rhombohedral MgGeO3 [R32] / r2SCAN+rVV10 / energy of formation -2.35 eV/atom; vs observed: MgGeO3 (phase not stated): formation enthalpy -1208.3 kJ/mol (298 K)
UCo6Ge6 [P6/mmm] / HSE06 (remark: doubtful) / energy of formation -0.06 eV/atom
tetragonal ScPt2Co [P4/mmm] / PBEsol / energy of formation -0.76 eV/atom
Pb4Zn2Se5Te [P-3m1] / vdW-DF3-opt2 / energy of formation -0.45 eV/atom
trigonal Ta3TiC2Si2 [P3m1] / PET-OMat-S (machine-learned potential) / energy of formation -0.63 eV/atom
TaZnGa2 [P4/mmm] / BEEF-vdW / energy of formation -0.03 eV/atom
TiCrAl6 [P4/mmm] / r²SCAN (remark: doubtful) / energy of formation -0.32 eV/atom
tetragonal PtB [I41/amd] / r2SCAN-L (remark: doubtful: it includes the strain energy of another functional's geometry) / energy of formation 0.20 eV/atom